DFT results

We ran EAM (force field) on Cu₃CoTi₄ (space group I4mm) (+1.6% biaxial strain in the (001) plane, other dimensions held) and found that its energy relative to the unstrained cell is 5.134 meV/atom and its mean in-plane stress, positive in tension is 3.339 GPa.
When 1T-platinum disulphide (+3.38% shear strain between [1-100] and [0001]) is calculated with vdW-DF-cx (remark: doubtful: it relaxed to a cell whose proportions differ from the given one's by over 8%), the energy relative to the unstrained cell is 3.026 meV/atom and the shear stress is 1.634 GPa.